With Stillinger-Weber (force field), we obtain for tetragonal ordered ZnS0.8Te0.2 in I-4m2, #119 a bulk modulus of 88 GPa.
Calculations on rhombohedral ordered YSc0.5Ga0.5N2 in R-3m, #166 with MACE-MPA-0 (machine-learned potential) yield a bulk modulus of 175 GPa.
Calculations on cubic AgCo3 in Pm-3m, #221 with EAM (force field) yield a bulk modulus of 160 GPa.
With MACE-MPA-0 (machine-learned potential), we obtain for monoclinic Mo6C5 in C2/m, #12 a bulk modulus of 259 GPa.
Calculations on tetragonal YSiGeTaO8 in I-4, #82 with PBEsol yield a bulk modulus of 218 GPa.
With PET-MAD-S 1.6 (machine-learned potential), we obtain for trigonal Nb3Ta3C2N in P3, #143 a bulk modulus of 235 GPa.
Calculations on monoclinic InAl2P2As in Cm, #8 with MACE-MPA-0 (machine-learned potential) yield a bulk modulus of 82 GPa.
With r2SCAN, we obtain for rocksalt InSe in Fm-3m, #225 a bulk modulus of 58 GPa. Measurements on it find a bulk modulus of 51.2 GPa (rock-salt, high-pressure phase, extrapolated to zero pressure, powder XRD).
Calculations on zinc-blende InAs in F-43m with GFN1-xTB (tight binding) yield a bulk modulus of 52 GPa. Experiment gives it a bulk modulus of 60 GPa (zincblende).
With PET-OMat-S (machine-learned potential), we obtain for In4Ga2As5Sb in P3m1 a bulk modulus of 49 GPa.
With PBE, we obtain for hexagonal InNbTiC in P-6m2, #187 a bulk modulus of 146 GPa.
With MACE-MPA-0 (machine-learned potential), we obtain for cubic Ag3V in Pm-3m, #221 a bulk modulus of 73 GPa.